DFT results

Compound	Space group	System	expt.	Functional	Remark	Result
calcium-doped tetragonal HfO$_{2}$ (space group P42/nmc) with Ca on 6.25% of its cation sites and compensating vacancies on 3.12% of its O sites	-	epitaxially strained to the (111) plane of the polar phase at +2% biaxial strain, in its own lowest-energy orientation, single Hf$_{30}$Ca$_{2}$O$_{62}$ SQS	-	r2SCAN+rVV10	the tetragonal cell is distorted, and is tetragonal only on average	average Bader charge per Ca atom 1.60 e; average Bader charge per Hf atom 2.73 e; average Bader charge per O atom -1.37 e
ZnO	-	Na dopant on a Zn site	ZnO (P63mc): defect level above the valence band = 580 meV (single crystal, for Na, deep acceptor, from zero-phonon energy via Huang-Rhys analysis, photoluminescence), defect level above the valence band = 600 meV (for Na, deep acceptor, Na on Zn site)	DD-RSH-CAM	not converged with the cell's size; a lower state may be missing; the host's gap may be too wide; this method missed its lab check	charge-state transition level (1+/0) referenced to the VBM 0.32 eV; charge-state transition level (1+/0) under the CBM 3.62 eV; charge-state transition level (0/1-) referenced to the VBM 1.47 eV; charge-state transition level (0/1-) under the CBM 2.47 eV
breaking of the germanium–germanium bond in Ge(GeH$_{3}$)(SiH$_{3}$)(OH)-GeH$_{3}$ (a molecular model of SiGe) by reaction with liquid water	-	microsolvated by 3 additional waters, in pure water, direct adduct-free channel, not the lowest channel located	-	r2SCAN-D4/SMD//B3LYP-D4	this method missed its lab check; rough, as a constrained structure stands in for a saddle; ωB97M-V's barriers for Ge and SiGe are far above those from measured etch rates	ΔG‡ at 25 °C (maximum rise in G from the reactants or any prior minimum) 144.7 kJ/mol
Rh(211) with adsorbed RhCl(CO)$_{2}$	-	-	-	rev-vdW-DF2	this method missed its lab check on binding energies; some starts fell apart, so it may be short-lived	harmonic free energy of adsorption at 10 Pa and 200 °C -3.04 eV; harmonic free energy of adsorption at 10 Pa and 300 °C -2.77 eV; harmonic free energy of adsorption at 10 Pa and 400 °C -2.50 eV
MoOCl4 adsorbed on Mo(110) precovered with 23.2 B per nm²	-	1.12 nm² cell	-	r2SCAN+rVV10//rev-vdW-DF2	the same calculation in rev-vdW-DF2 missed its lab check on clean surfaces; an adsorbed state may be short-lived; it may split as it lands; it binds differently on the clean surface	change in adsorption energy relative to the clean surface (positive = weaker binding) 4.42 eV
reactant complex of the gas-phase reaction Ru(chd)(CO)2 + Si(OH)(NH2)3 → RuH(OSi(NH2)3)(chd)(CO)2	-	singlet; second reactant: a molecular model of a silanol on nitride; surface modeled: silicon nitride; chd: 1,3-cyclohexadiene	-	PW6B95-D3(BJ)//ωB97X-D3(BJ)	not checked against measurements	ΔH(298 K) relative to separated reactants -100.8 kJ/mol
gaseous WS	-	name: tungsten monosulfide	-	PBE0-D3(BJ)//ωB97X-D3(BJ)	the singlet is spin-contaminated, so the true gap is probably about twice this; a ground state's spin is unsure	ΔE$_{elec}$(singlet − triplet) 0.30 eV
AuGa	Pnma, #62	geometry optimized at the r²SCAN level, axis convention b < a < c	-	LAK	-	specific Sharvin conductance, (001) plane 0.422 ×10¹⁵ S/m²; specific Sharvin conductance, (100) plane 0.689 ×10¹⁵ S/m²; specific Sharvin conductance, (010) plane 0.492 ×10¹⁵ S/m²; specific Sharvin conductance, (110) plane 0.577 ×10¹⁵ S/m²; specific Sharvin conductance, (101) plane 0.608 ×10¹⁵ S/m²; specific Sharvin conductance, (011) plane 0.499 ×10¹⁵ S/m²